First-principles data

Ti substituting for Hf complexed with Y substituting for Hf in HfO2 (hafnium dioxide) [Pca21, orthorhombic] (charge 0, spin 1/2, about C1 symmetry, nucleus: Hf with 7 O at 2.08 to 2.20 Å, 2.13 Å from the atom with the most spin) was studied in DFT-HSE06 (remark: hardly checked against measurements for such a metal; a lower, rearranged state exists; the electron may be partly the host's own; the isotropic part lacks core polarization), where its ¹⁷⁷Hf HFC principal value A_ii (lowest in magnitude) equals -16.3 MHz, its intermediate-magnitude principal value of the ¹⁷⁷Hf hyperfine tensor equals -16.4 MHz and its principal component of A(¹⁷⁷Hf) with the largest absolute value equals -18.0 MHz.